Compound; Symmetry; Functional; Directional harmonic mean hole mass ⟨1/m_h*⟩⁻¹ [m₀]; Hill shear modulus [GPa]; Hill Young's modulus E_H [GPa]; Second-order elastic constant C11 [GPa]; Second-order elastic constant C12 [GPa]
ZnIn₂GeO₆; R3, #146; DFT-PBEsol; 1.879; 59.28; 156.6; 287.6; 142.9